Calculated properties

According to r2SCAN+rVV10, the band of the rock of CH3 bonded to Si (mixed with the antisymmetric Si-C stretch of CH3 bonded to Si; the 3rd highest in wavenumber of 3 such; 2 modes per cell) at the reacting site after the step SiMe3(NMe2) → SiMe3* + NMe2* on clean p(2×2)-reconstructed Si(100) surface with asymmetric dimers (cell covering 1.2 square nanometres) (remark: the product may have lower forms) has a lower end of the band's harmonic frequency range of 676 cm-1 and a highest harmonic frequency in the band of 698 cm-1.
According to r2SCAN+rVV10, the band of the bend of OH bonded to Si (mixed with the Si-O stretch of OH bonded to Si; motion of the slab's own bonds; 4 modes per cell) at the reacting site before the step O-H* + SiMe2(NMe2)2 → O-SiMe(NMe2)2* + CH4 on α-cristobalite SiO2(101) surface with 4.9 single silanol groups per nm² (cell covering 1.6 square nanometres) (remark: such values missed their lab check in r2SCAN+rVV10) has a lower end of the band's harmonic frequency range of 949 cm-1, a highest harmonic frequency in the band of 983 cm-1, a vibrational wavenumber (harmonic, probing field normal to the surface) of 950 cm-1 and a harmonic frequency ω as probed by a surface-parallel IR field of 962 cm-1.